Calculated properties

RuSn (Cmmm) was studied in DFT (r2SCAN), where its theoretical E$_{gap}$ equals 0.0 eV.
Neutral antisite Bi on the As sublattice in Sc$_4$PAsBi$_2$ (P2/m) (periodic cell with 32 atoms) was studied in DFT (r2SCAN), where its mean outward NN displacement Δr around the defect equals 0.137 Å and its maximum displacement of a host atom from its unrelaxed position equals 0.148 Å.
Ba$_2$CaSeO$_6$ (Fm$\bar{3}$m) was studied in hybrid DFT (HSE06), where its theoretical largest gap near E$_F$ equals 4.481 eV and its theoretical gap between the highest occupied and lowest unoccupied levels equals 4.481 eV.
Mg$_3$IrCu (Cmcm) was studied in PET-OMat-S (machine-learned potential), where its E$_f$ equals -0.2 eV per atom.